Calculated properties

Within mBJ, ilmenite-type potassium metaantimonate is found to have a calculated minimum direct energy gap of 4.829 eV.

Within DFT (PBE), SrLu<sub>2</sub>SnO<sub>6</sub> (R32) is found to have a formation energy per atom of -2.73 eV atom⁻¹.

B20 MnSi (P213) was studied in DFT (PBEsol), where its magnetic moment equals 0.46 μB/atom. As measured, it has a saturation moment per atom of 0.2 μB (B20, spontaneous moment per Mn; helimagnetic in zero field).

Cu<sub>2</sub>CoMnO<sub>4</sub> (I-4m2) ((001) plane strained biaxially by -1%) was studied in DFT (PBEsol), where its a-axis lattice constant equals 4.018 Å, its lattice parameter c equals 9.234 Å, its crystallographic density D<sub>x</sub> equals 6.795 g/cm^3, its mean NN distance equals 1.980 Å, its shortest Co–neighbor distance in the first coordination shell equals 1.937 Å and its distance from cobalt to the furthest atom in its first coordination sphere equals 2.035 Å.

WNbAl<sub>6</sub> (C2/m) (at 8 GPa) was studied in DFT (PBEsol), where its electronic DOS in a window of about ±0.2 eV centered on the Fermi energy equals 0.400 states/eV per atom.

A sheet of Hf2S3Se was studied in hybrid DFT (HSE06), where its calculated minimum direct energy gap equals 1.774 eV.

Within PW91, In2GaAlSe6 (P-6m2) is found to have a formation energy per atom of -0.48 eV atom⁻¹.

Ir<sub>3</sub>Ni<sub>3</sub>Cd<sub>8</sub> (C2/m) ((010) plane strained biaxially by +2.4%) was studied in DFT (PBE), where its electronic DOS in a window of about ±0.4 eV centered on the Fermi energy equals 0.773 states/eV per atom and its mean in-plane stress σ<sub>∥</sub> (positive = tensile) equals 2.703 GPa.

Within DFT (PBE), MoW<sub>2</sub>NbC<sub>4</sub> (Pmm2) (with the lattice vectors of CrW<sub>2</sub>NbC<sub>4</sub>) is found to have an electronic DOS in a window of about ±0.2 eV centered on the Fermi energy of 0.355 states/eV per atom.

Li<sub>2</sub>ZnOSe (P4/mmm) (+2.4% uniaxial strain parallel to [100]) was studied in PBE+U, where its calculated band gap equals 0.22 eV.

Within DFT-LDA, ordered Si<sub>2.5</sub>Ge<sub>0.5</sub>C<sub>2</sub> (P3m1) (at 12 GPa) (remark: doubtful: the cell's symmetry or starting geometry may have kept it from a lower structure) is found to have an electronic DOS in a window of about ±0.2 eV centered on the Fermi energy of 0.171 states/eV per atom.

Within DFT-LDA, BiVC2 (R3m) is found to have a V/N of 16.3 Å³/atom.

Within MACE-MPA-0 (machine-learned potential), PtNiSi (F-43m) is found to have a lowest optical phonon frequency at Γ (imaginary shown as negative) of 134.3 1/cm.

In<sub>2</sub>B<sub>3</sub>N<sub>5</sub> (Imm2) was studied in PET-OMAD-S (machine-learned potential), where its formation energy per atom equals -0.35 eV atom⁻¹.

Pb2TiSnO6 (Fm-3m) was studied in DFT (PBE), where its a-axis lattice constant equals 8.085 Å, its crystallographic density D<sub>x</sub> equals 8.508 g/cm^3 and its mean NN distance equals 2.159 Å.

Within GLLB-SC, a 2D sheet of molybdic oxide (biaxially strained in plane by +0.75%) is found to have an orientationally averaged effective hole mass (harmonic average) of 1.345 mₑ.